monoclinic Ge$_{3}$Si$_{2}$C$_{3}$ (No. 6) ((100) plane strained biaxially by +2.4%) was studied in GFN1-xTB (tight binding), where its theoretical VBM–CBM gap equals 0.00 eV.
Within PBEsol, Ta3V8W (R3m) (+2.4% biaxial strain in the (0001) plane) is found to have a theoretical VBM–CBM gap of 0.00 eV.
Within PBE, trigonal Ge$_{3}$Si (No. 164) ((11-20) plane strained biaxially by -1%) is found to have a theoretical VBM–CBM gap of 0.00 eV.
Within revPBE, O3-NaCoO2 (R-3m) is found to have a theoretical VBM–CBM gap of 0.91 eV.
In experiments on TiO2 (I41/amd), the band gap is 3.2 eV (anatase, bulk). Within r²SCAN, anatase TiO2 (I41/amd) is found to have a theoretical VBM–CBM gap of 2.68 eV.
Within HSE06@PBE, orthorhombic Cs$_{4}$ClBr$_{3}$ (No. 65) (-1.5% (001) biaxial strain, out-of-plane dimension fixed) is found to have a theoretical VBM–CBM gap of 5.59 eV.
PdAuSn4Sb4 (C222) (+1.2% uniaxial strain along [010]) was studied in PBE, where its theoretical VBM–CBM gap equals 0.00 eV.
Within HSE03, orthorhombic TaNbO$_{5}$ (No. 63) is found to have a theoretical VBM–CBM gap of 2.35 eV.
Within PBEsol, KLaZr2O6 (Pmm2) is found to have a theoretical VBM–CBM gap of 3.21 eV.
LiBiPb2O6 (R3) was studied in r2SCANh, where its theoretical VBM–CBM gap equals 1.53 eV.
Within GLLB-SC, a 2D form of Ga$_{4}$Te$_{2}$SeS (-2% uniaxial strain along the shortest lattice vector) is found to have a theoretical VBM–CBM gap of 2.35 eV.
Within GW (G₀W₀@PBE), rhombohedral KNbO$_{3}$ (No. 160) is found to have a theoretical VBM–CBM gap of 3.85 eV.
ScBiFe2O6 (R3) (spins ferromagnetic) was studied in HSE06, where its theoretical VBM–CBM gap equals 0.00 eV.
TaVSe5 (I4mm) (at 6 GPa) was studied in TPSS, where its theoretical VBM–CBM gap equals 0.00 eV.
monoclinic TaNbP$_{2}$O$_{10}$ (No. 6) was studied in PBEsol+U, where its theoretical VBM–CBM gap equals 1.99 eV.
Within PBE0@PBE, monoclinic NaTlSb$_{2}$Te$_{4}$ (No. 12) is found to have a theoretical VBM–CBM gap of 1.28 eV.
In experiments on BaTiO3 (Pm-3m) at ambient pressure, the band gap is 3.41 eV (thermal gap from high-temperature equilibrium conductivity (above 600 C), conductivity minimum vs PO2). Within HSE06, cubic BaTiO$_{3}$ (pressurized to 4 GPa) is found to have a theoretical VBM–CBM gap of 3.33 eV.
As measured, RbBr (Fm-3m) has a band gap of 7.7 eV (single crystal). Within HSE06, rock-salt RbBr (Fm-3m) is found to have a theoretical VBM–CBM gap of 5.43 eV.
Within optB88-vdW, monoclinic RuNiSi$_{2}$ (No. 4) ((001) plane strained biaxially by +2%) is found to have a theoretical VBM–CBM gap of 0.00 eV.
Within PBE+D3(BJ), hexagonal GeSiC$_{2}$ (No. 187) (under uniaxial strain of -1% in the [0001] direction) is found to have a theoretical VBM–CBM gap of 1.30 eV.
rhombohedral LiAgTa$_{2}$O$_{6}$ (No. 146) was studied in HSE03, where its theoretical VBM–CBM gap equals 3.51 eV.
Within PBEsol, tetragonal Sr$_{2}$HfZrO$_{6}$ (No. 123) is found to have a theoretical VBM–CBM gap of 3.46 eV.
tetragonal Ge$_{5}$SiN$_{8}$ (No. 82) ((001) plane strained biaxially by -1%) was studied in LDA, where its theoretical VBM–CBM gap equals 2.51 eV.
Within HSE06@PBE, orthorhombic BaSnZr$_{2}$O$_{6}$ (No. 25) ((010) plane strained biaxially by -3.6%) is found to have a theoretical VBM–CBM gap of 4.03 eV.
Within r²SCAN, trigonal B$_{2}$NP (No. 156) is found to have a theoretical VBM–CBM gap of 0.64 eV.
GeSi3O8 (Cmmm) (-0.5% biaxial strain in the (001) plane) was studied in HSE06@PBE, where its theoretical VBM–CBM gap equals 6.00 eV.
monoclinic Ag$_{2}$H$_{2}$PCl (No. 6) was studied in PBE+D3, where its theoretical VBM–CBM gap equals 0.85 eV.
Within PBE0, orthorhombic Si$_{2}$GeSn (No. 25) (+3% (001) biaxial strain, out-of-plane dimension fixed) (remark: doubtful: the step to a band edge, which was taken from another method's bands, may not hold here) is found to have a theoretical VBM–CBM gap of 1.22 eV.
Within LDA, MoCr2Si6 (C222) (+1% biaxial strain in the (001) plane) is found to have a theoretical VBM–CBM gap of 0.16 eV.
trigonal ZrSi$_{3}$O$_{8}$ (No. 156) (in the TiSi$_{3}$O$_{8}$ lattice) was studied in HSE06, where its theoretical VBM–CBM gap equals 6.13 eV.
orthorhombic TaTiW$_{2}$ (No. 47) was studied in r²SCAN, where its theoretical VBM–CBM gap equals 0.00 eV.
trigonal Ti$_{3}$S$_{5}$Se (No. 156) was studied in HSE06, where its theoretical VBM–CBM gap equals 0.00 eV.